ordered NaGaSe0.5Te1.5 (Fmm2), +2.4% biaxial strain in the (010) plane by DFT-PBEsol → longest distance from Ga to its first shell of neighbours 2.658 Å, strain normal to the (010) plane -1.241 %
ordered Ga0.125Al0.875P0.25As0.75 (Pm), -2% biaxial strain in the (100) plane by DFT-HSE06 → longest distance from Ga to its first shell of neighbours 2.463 Å, strain normal to the (100) plane 1.558 %
ordered In0.8Ga0.2P0.6As0.4 (Imm2) by DFT-HSE06 → longest distance from Ga to its first shell of neighbours 2.446 Å
InGaSTe (Ima2), at 3 GPa by DFT-r2SCAN → longest distance from Ga to its first shell of neighbours 3.351 Å, change in volume -10.75 %
Ir2Ga5 intermetallic (C2/c), -1% uniaxial strain along [010] by DFT-r2SCAN → longest distance from Ga to its first shell of neighbours 3.040 Å, mean transverse strain 0.251 %
AlAs4GaInSc (Pm), at 2 GPa by DFT-r2SCAN → longest distance from Ga to its first shell of neighbours 2.465 Å, change in volume -2.858 %
Zr3GaN (Cmcm), +1% uniaxial strain along [001] by DFT-r2SCAN → longest distance from Ga to its first shell of neighbours 2.982 Å, mean transverse strain -0.256 %
Mg2Co2Ga3 intermetallic (C2/m), +1% biaxial strain in the (001) plane by DFT-r2SCAN → longest distance from Ga to its first shell of neighbours 3.188 Å, strain normal to the (001) plane -0.930 %
thallium gallium aluminum antimonide (Tl3GaAlSb5) (Imm2), +0.8% biaxial strain in the (010) plane by DFT-r2SCAN → longest distance from Ga to its first shell of neighbours 2.722 Å, strain normal to the (010) plane -0.571 %
Cu2Ga4S6IBr (P1), at 3 GPa by DFT-HSE06 → longest distance from Ga to its first shell of neighbours 2.506 Å, change in volume -5.477 %
In2Ga3P4As (Cm), -2% uniaxial strain along [100] by DFT-HSE06 → longest distance from Ga to its first shell of neighbours 2.440 Å, mean transverse strain 0.462 %
ordered Sc0.375Ga0.125Al0.5N (Cm), -2% biaxial strain in the (010) plane by DFT-HSE06 → longest distance from Ga to its first shell of neighbours 2.009 Å, strain normal to the (010) plane 1.773 %